clean (0001) facet of Co, reaction Hf(NMe2)4 → C8H23HfN4* + H* (by C-H scission; Hf(NMe2)4 = tetrakis(dimethylamido)hafnium) at a full inhibitor layer of acetylacetone (enol) (bound by Hacac → C5H7O2* + ½ H2; 2.7 per nm²), less one molecule per cell,, surface cell area 1.47 nm² by r²SCAN+rVV10 → q_Bader of the reacting Co atom at the transition state 0.08 e, q_Bader of the reacting C atom at the transition state 0.30 e, q_Bader of the reacting H atom at the transition state -0.19 e
bare Rh(111), reaction Co(C5H5)(CO)* → Co(C5H5)* + CO* (further dissociation; following CoCp(CO)2 → Co(C5H5)(CO)* + CO*; the grafted Co is bonded to three Rh of the surface), 0.99 nm² cell by r²SCAN+rVV10 (remark: r2SCAN+rVV10's magnetism here may be an artefact) → Bader charge of reacting Co (TS) 0.61 e, Bader charge of reacting C (TS) 0.94 e